Relaxed structures from a DFT study of one Ca atom on free-standing monolayer 1H-MoS2 with a 21.8° tilt boundary of pentagons and heptagons, with Mo-Mo bonds

They can include metastable forms and reference structures, such as a clean host or a free molecule. Learned potentials proposed many of the starting structures, and made any amorphous part.

A slab (CaMo40S80), relaxed in r2SCAN+rVV10:
121
Lattice="16.932 0 0 0 20.971 0 0 0 17" pbc="T T F"
S 4.827 9.436 6.319
S 13.257 9.448 6.29
S 4.826 11.534 6.319
S 13.257 11.522 6.29
S 3.613 1.435 6.4
S 12.13 1.429 6.424
S 0.528 2.342 6.415
S 9.016 2.266 6.446
S 3.004 4.421 6.434
S 8.439 5.457 6.429
S 16.908 5.499 6.413
S 5.461 6.452 6.414
S 13.913 6.514 6.428
S 2.393 7.427 6.366
S 10.835 7.421 6.379
S 16.342 8.7 6.425
S 1.892 10.486 6.388
S 10.352 10.485 6.386
S 16.342 12.271 6.425
S 2.393 13.544 6.366
S 10.834 13.549 6.379
S 5.46 14.519 6.414
S 13.913 14.457 6.428
S 8.439 15.513 6.429
S 16.908 15.472 6.413
S 3.004 16.55 6.434
S 0.528 18.628 6.415
S 9.016 18.705 6.446
S 3.613 19.536 6.4
S 12.13 19.542 6.424
S 6.561 0 6.513
S 6.094 3.287 6.47
S 14.551 3.35 6.459
S 11.455 4.413 6.456
S 7.872 8.702 6.452
S 7.871 12.268 6.452
S 11.455 16.558 6.456
S 14.551 17.62 6.459
S 6.094 17.683 6.47
S 15.106 0 6.565
Mo 4.645 0 8.024
Mo 13.165 0 8.047
Mo 1.877 1.193 7.983
Mo 10.418 1.166 8.031
Mo 7.241 1.816 8.016
Mo 15.717 1.916 8.012
Mo 4.254 3.094 8.002
Mo 12.742 3.114 8.013
Mo 1.172 4.141 7.983
Mo 9.622 4.089 8.001
Mo 6.663 5.073 7.988
Mo 15.13 5.131 7.982
Mo 3.623 6.129 7.971
Mo 12.074 6.141 7.981
Mo 0.601 7.232 7.961
Mo 9.052 7.205 7.974
Mo 6.078 8.187 7.964
Mo 14.58 8.266 7.961
Mo 3.004 9.072 7.954
Mo 11.454 9.075 7.964
Mo 0.107 10.486 7.951
Mo 8.61 10.485 7.963
Mo 3.004 11.899 7.954
Mo 11.453 11.895 7.964
Mo 14.58 12.704 7.961
Mo 6.078 12.783 7.964
Mo 0.601 13.739 7.961
Mo 9.052 13.766 7.974
Mo 3.623 14.842 7.971
Mo 12.074 14.829 7.98
Mo 15.13 15.84 7.982
Mo 6.662 15.898 7.988
Mo 1.172 16.83 7.983
Mo 9.622 16.881 8.001
Mo 4.254 17.877 8.002
Mo 12.741 17.856 8.013
Mo 15.717 19.055 8.012
Mo 7.241 19.155 8.016
Mo 1.877 19.778 7.982
Mo 10.417 19.805 8.031
S 6.565 0 9.528
S 15.128 0 9.544
S 6.09 3.311 9.535
S 14.556 3.384 9.547
S 11.454 4.444 9.54
S 3.004 4.454 9.532
S 8.435 5.483 9.545
S 16.911 5.533 9.531
S 5.454 6.473 9.533
S 13.918 6.535 9.519
S 7.866 8.713 9.48
S 16.345 8.712 9.487
S 1.89 10.486 9.514
S 10.352 10.485 9.539
S 7.866 12.257 9.48
S 16.345 12.259 9.487
S 13.918 14.435 9.519
S 5.454 14.498 9.533
S 16.91 15.438 9.531
S 8.434 15.487 9.545
S 3.004 16.517 9.532
S 11.454 16.527 9.54
S 14.555 17.587 9.547
S 6.09 17.659 9.535
S 3.595 1.452 9.614
S 12.121 1.456 9.64
S 9.008 2.293 9.588
S 0.541 2.412 9.577
S 2.389 7.445 9.555
S 10.835 7.439 9.565
S 4.818 9.438 9.598
S 13.26 9.449 9.631
S 4.818 11.533 9.598
S 13.26 11.521 9.631
S 2.389 13.526 9.555
S 10.835 13.531 9.565
S 0.541 18.559 9.577
S 9.008 18.677 9.588
S 3.595 19.519 9.614
S 12.121 19.515 9.64
Ca 0.711 0 10.71

A slab (CaMo40S80), relaxed in r2SCAN+rVV10:
121
Lattice="16.932 0 0 0 20.971 0 0 0 17" pbc="T T F"
S 4.839 9.435 6.013
S 13.293 9.433 6.01
S 4.834 11.533 6.019
S 13.295 11.529 6.016
S 3.615 1.443 6.061
S 12.123 1.43 6.06
S 0.541 2.329 6.07
S 9.015 2.268 6.089
S 6.1 3.295 6.126
S 14.556 3.35 6.108
S 2.999 4.421 6.107
S 11.453 4.415 6.111
S 8.443 5.466 6.096
S 16.914 5.492 6.097
S 5.461 6.458 6.092
S 13.915 6.477 6.089
S 2.394 7.429 6.058
S 10.848 7.424 6.057
S 7.886 8.707 6.137
S 16.354 8.716 6.139
S 1.924 10.486 6.075
S 10.379 10.487 6.07
S 7.88 12.265 6.141
S 2.385 13.544 6.074
S 10.843 13.55 6.063
S 5.444 14.514 6.104
S 13.913 14.492 6.103
S 8.427 15.507 6.104
S 16.911 15.485 6.127
S 2.978 16.553 6.135
S 11.437 16.56 6.126
S 6.079 17.68 6.138
S 0.532 18.65 6.121
S 9.002 18.706 6.101
S 3.591 19.535 6.08
S 12.106 19.533 6.071
S 6.559 -0.001 6.157
S 15.112 -0.001 6.211
S 16.354 12.256 6.15
S 14.548 17.63 6.151
Mo 14.554 8.193 7.65
Mo 11.469 9.07 7.649
Mo 8.633 10.485 7.65
Mo 4.654 0.003 7.674
Mo 1.881 1.179 7.666
Mo 10.412 1.164 7.672
Mo 7.245 1.812 7.663
Mo 15.731 1.93 7.657
Mo 4.267 3.092 7.658
Mo 12.74 3.104 7.659
Mo 1.163 4.103 7.656
Mo 9.624 4.082 7.657
Mo 6.666 5.073 7.654
Mo 15.129 5.107 7.654
Mo 3.625 6.124 7.651
Mo 12.081 6.123 7.651
Mo 0.61 7.216 7.652
Mo 9.065 7.201 7.65
Mo 6.094 8.183 7.65
Mo 3.016 9.07 7.652
Mo 0.177 10.482 7.656
Mo 3.014 11.897 7.659
Mo 11.469 11.901 7.652
Mo 6.087 12.785 7.655
Mo 14.549 12.767 7.66
Mo 0.604 13.749 7.674
Mo 9.056 13.769 7.655
Mo 3.615 14.846 7.671
Mo 12.073 14.849 7.661
Mo 15.123 15.847 7.677
Mo 6.651 15.899 7.663
Mo 1.153 16.867 7.697
Mo 9.605 16.889 7.669
Mo 4.25 17.886 7.675
Mo 12.71 17.872 7.681
Mo 15.72 19.078 7.695
Mo 7.231 19.161 7.672
Mo 1.873 19.821 7.697
Mo 10.401 19.805 7.688
Mo 13.149 20.967 7.679
S 15.113 0.056 9.143
S 6.566 0.006 9.181
S 0.541 2.345 9.248
S 9.01 2.283 9.237
S 6.099 3.303 9.19
S 14.555 3.364 9.202
S 3.001 4.429 9.202
S 11.453 4.424 9.199
S 8.443 5.473 9.21
S 16.913 5.498 9.208
S 5.461 6.462 9.211
S 13.914 6.481 9.212
S 2.394 7.429 9.244
S 10.847 7.426 9.242
S 7.886 8.708 9.162
S 16.351 8.713 9.165
S 1.924 10.478 9.235
S 10.378 10.484 9.228
S 16.347 12.238 9.173
S 7.882 12.258 9.164
S 10.839 13.539 9.247
S 5.455 14.504 9.221
S 13.9 14.469 9.226
S 8.426 15.494 9.218
S 16.904 15.456 9.237
S 3.002 16.538 9.227
S 11.423 16.541 9.211
S 14.512 17.581 9.216
S 6.086 17.671 9.202
S 8.991 18.687 9.249
S 3.616 1.457 9.267
S 12.116 1.452 9.279
S 4.839 9.43 9.29
S 13.291 9.426 9.292
S 4.839 11.527 9.291
S 13.289 11.521 9.29
S 2.393 13.529 9.261
S 0.554 18.649 9.299
S 3.624 19.536 9.281
S 12.108 19.537 9.308
Ca 15.507 19.239 10.99
